| Crystal | System | Functional | Remark | Isotropic ²⁹Si hyperfine coupling a [MHz] | Axial ²⁹Si hyperfine coupling b (A∥ = a + 2b) [MHz] |
|---|---|---|---|---|---|
| Si | Cu interstitial next to a Zn substitutional, charge +1, spin 1, about C3v symmetry, nucleus: Si with 4 Si at 2.36 to 2.37 Å, 3.79 Å from the atom with the most spin, mean of 6 alike | DD-PBE0 on HSE06 geometries | the ground state is unsure; probably depends on the cell's size; the isotropic part lacks core polarization | -3.85 | -2.04 |